{"formula": "zinc-blende TaN", "sg": "F-43m", "xc": "PBE", "remark": "doubtful: it includes the strain energy of another functional's geometry", "energy per atom referenced to the P-62m structure [meV per atom]": 493.9}